DFT results

SrPd2AsP3 (Imm2), +1.6% biaxial strain in the (010) plane by DFT-r2SCAN => longest As bond length in the first coordination shell 2.542 Å, lattice strain Δd/d_0 of the (010) planes -1.194 %
Pd₈Ge (I4/mmm) by DFT-HSE06 => ΔH_f -0.26 eV atom⁻¹
Cr₂Pd₃Ir₃ (Fmmm) by PET-OMat-S (machine-learned potential) => bulk modulus K 215 GPa
Co₆IrGe₄ (P3m1) by MVS => near-Fermi-level density of states (DOS, window half-width ≈ 0.4 eV) 1.020 states/eV per atom, spin polarization near the Fermi level -60.87 %, largest on-site spin moment 2.015 μB
InSbSe₄ (P-1) by DFT-HSE06 => calculated band gap 0.00 eV
ordered Mg₀.₅Cd₀.₅Se (I-42d) by DFT-r2SCAN => volume per atom 27.5 Å³ per atom
SnZrO₃ (Amm2), +1% biaxial (010) strain at constant perpendicular cell length by DD-r²SCANH => calculated band gap 3.40 eV
ZrTaSTe₃ (P3m1), -3% biaxial strain parallel to (0001) by HSE06+D3(BJ) => near-Fermi-level density of states (DOS, window half-width ≈ 0.2 eV) 0.533 states/eV per atom, mean in-plane stress (negative in compression) -3.392 GPa
ordered Ga₂.₅Al₀.₅BN₄ (P3m1), at p = 6 GPa by DFT-PBEsol => hole effective mass m_h* harmonically averaged over directions 0.663 m_0
Na2AgTl3S6 (C2/m), +2.25% biaxial strain in the (001) plane by DFT-HSE06 => lattice constant a 6.965 Å, b-axis length 11.84 Å, cell parameter along the c axis 6.877 Å, mass density 5.937 g/cm^3, mean nearest-neighbor separation 2.695 Å, shortest center-to-vertex distance in the Na coordination polyhedron 2.842 Å
Li₅HF₄ (R-3m), +4.5% biaxial (0001) strain at constant perpendicular cell length by SG4 => hole effective mass m_h* harmonically averaged over directions 1.547 m_0, elastic strain energy 12.80 meV per atom, mean in-plane stress (negative in compression) 6.006 GPa
Co₅Cu₃ (R-3m), +1.5% biaxial strain parallel to (0001) by PET-OMat-S (machine-learned potential) => volume per atom 11.4 Å³ per atom